DFT-r2SCAN gives Al8 Ir4 Sc3 (space group Fm3̄m, No. 225) a mean Bader basin volume (Sc) of 10.7 Å³, a mean Bader basin volume (Ir) of 36.6 Å³ and a mean Bader basin volume (Al) of 7.1 Å³.
DFT-r2SCAN predicts that Ba1 Ir1 O2 (space group Cmcm, No. 63) has a mean Bader basin volume (Ba) of 24.1 Å³, a mean Bader basin volume (Ir) of 19.2 Å³ and a mean Bader basin volume (O) of 12.9 Å³.
r2SCAN+rVV10 predicts that cesium hexachloropalladate(IV) (space group Fm3̄m, No. 225) has a mean Bader basin volume (Cs) of 34.5 Å³, a mean Bader basin volume (Pd) of 12.6 Å³ and a mean Bader basin volume (Cl) of 29.2 Å³.
r2SCAN+rVV10 predicts that Cl6 Na1 Sb1 Tl2 (space group P2₁/c, No. 14) has a mean Bader basin volume (Na) of 8.9 Å³, a mean Bader basin volume (Tl) of 31.2 Å³, a mean Bader basin volume (Sb) of 18.1 Å³ and a mean Bader basin volume (Cl) of 31.9 Å³.
r2SCAN+rVV10 gives PbAm3I8 (space group P3m1) a mean Bader basin volume (Pb) of 26.8 Å³, a mean Bader basin volume (Am) of 25.1 Å³ and a mean Bader basin volume (I) of 50.4 Å³.
DFT-r2SCAN predicts that Au5 Ba1 Ge2 (space group Immm, No. 71) has a mean Bader basin volume (Ba) of 25.3 Å³, a mean Bader basin volume (Au) of 22.6 Å³ and a mean Bader basin volume (Ge) of 16.5 Å³.
DFT-r2SCAN gives C1 Mn5 Si1 (space group Cmcm, No. 63) a mean Bader basin volume (Mn) of 10.9 Å³, a mean Bader basin volume (Si) of 14.5 Å³ and a mean Bader basin volume (C) of 9.4 Å³.
DFT-r2SCAN predicts that Ir1 Ni1 Rh1 Sc1 (space group Pmmm, No. 47) has a mean Bader basin volume (Sc) of 8.9 Å³, a mean Bader basin volume (Ni) of 12.1 Å³, a mean Bader basin volume (Rh) of 16.5 Å³ and a mean Bader basin volume (Ir) of 18.9 Å³.
r2SCAN+rVV10 predicts that Cs4 Ga2 Se5 (space group P1̄, No. 2) has a mean Bader basin volume (Cs) of 39.3 Å³, a mean Bader basin volume (Ga) of 14.5 Å³ and a mean Bader basin volume (Se) of 40.7 Å³.
DFT-r2SCAN gives Al1 Ru1 Zn2 (space group Immm, No. 71) a mean Bader basin volume (Ru) of 21.6 Å³, a mean Bader basin volume (Zn) of 12.9 Å³ and a mean Bader basin volume (Al) of 6.7 Å³.
DFT-r2SCAN gives In2 Rh1 Y6 (space group P6̄2m, No. 189) a mean Bader basin volume (Y) of 20.8 Å³, a mean Bader basin volume (Rh) of 39.5 Å³ and a mean Bader basin volume (In) of 43.9 Å³.
DFT-r2SCAN gives copper chromium disulfide (space group R3m, No. 160) a mean Bader basin volume (Cu) of 13.5 Å³, a mean Bader basin volume (Cr) of 9.6 Å³ and a mean Bader basin volume (S) of 21.1 Å³.